First-principles data

Calculations on Pb1 S3 Zr1 (space group Pnma) with r2SCAN yield a density of 5.58 g/cm³, an energy above competing phases of 40 meV/atom and a cohesive energy of 4.79 eV/atom.